First-principles data

The C(Ga) defect in TlSe-type GaInTe2 (1/8 substitution) was studied in DFT (r2SCAN), where its substitution energy equals 4.7 eV.
Within optB88-vdW, the Br(Te) defect in tetradymite (Bi2STe2) (1/14 substitution) (remark: doubtful: it includes the strain energy of another functional's geometry) is found to have a substitution energy of -0.6 eV.
Within hybrid DFT (HSE06), Cd substituting for In (6-fold site) in Ba2In2O5 [Ima2] (1 in 8) (remark: doubtful: it includes the strain energy of another functional's geometry) is found to have a substitution energy of 3.2 eV.
Within PET-MAD-S 1.6 (machine-learned potential), Ba substituting for K in FrK2As [Fm-3m] (1 in 16) is found to have a substitution energy of -0.5 eV.